DFT results

According to r²SCAN, Sc11Ga20WO48 (F222) (remark: the magnetic order is undecided) has a largest atomic magnetic moment of 0.61 μB, a saturation magnetic polarisation J_s of 0.01 T and an energy of the lowest non-ferromagnetic order relative to the ferromagnetic state of 0.0 meV per magnetic atom.